r2SCAN+rVV10 gives polar o-Hf0.5Zr0.5O2 with 6.25% of the cations replaced by Mg and 3.12% of the O sites left vacant as compensation ((001) layer under equibiaxial strain of -2%, one Hf15Zr15Mg2O62 special quasi-random cell, domain-wall-free polarization reversal through the tetragonal phase) a mean travel of the anions relative to the cations of 0.504 Å and an effective charge of an anion over its travel of -2.05 e.
r2SCAN+rVV10 predicts that polar orthorhombic (Pca21) Hf0.75Zr0.25O2 with Mg on 3.12% of the cation sites and compensating vacancies on 1.56% of the O sites (stress-free, one quasi-random Hf23Zr8MgO63 cell, uniform polarization reversal through the tetragonal structure) has a mean travel of the anions relative to the cations of 0.542 Å and an effective charge of an anion over its travel of -1.95 e.
r2SCAN+rVV10 predicts that polar orthorhombic (Pca21) HfO2 with Eu on 6.25% of the cation sites and compensating vacancies on 1.56% of the O sites (stress-free, one quasi-random Hf30Eu2O63 cell, uniform polarization reversal with oxygen crossing the cation planes, through Pbcm) has a mean travel of the anions relative to the cations of 0.699 Å and an effective charge of an anion over its travel of -2.04 e.
r2SCAN+rVV10 gives wurtzite-type Al0.75Sc0.25N containing Zr at 6.25% of cation sites and charge-balancing cation vacancies at 2.08% of cation sites (film orientation (0001), biaxial strain -2%, one Al32Sc12Zr3N48 SQS, switching path: uniform, via layered hexagonal) a mean travel of the anions relative to the cations of 1.091 Å and an effective charge of an anion over its travel of -2.96 e.